Computed values

NbMn4P2 (P42/mnm) by r²SCAN -> spin-spiral energy gain over the lowest collinear state 0.0 meV per magnetic atom, departure from collinearity between the closest mutually rotated neighbouring moments in the spiral 0.00 degrees, twist rate of the spin spiral 0 ° per nm
Cu3AgPO2 (Amm2) by r2SCAN+rVV10 -> crystallographic density D_x 6.84 g/cm3, energy above the convex hull of competing phases 308 meV per atom, cohesive energy (E_coh) 4.11 eV per atom, DOS at E_F 0.22 per eV per atom